Computed values

Compound & Space group & lab value & Functional & Formation energy [eV/atom] \\
\hline
Na₂V₅O₁₀ & No. 1 & - & r2SCAN+U & -2.40 \\
Tl₂Se (thallium(I) selenide) & No. 164 & Tl2Se (phase not stated): formation enthalpy -94.1 kJ/mol (298.15 K) & vdW-DF-cx & -0.31 \\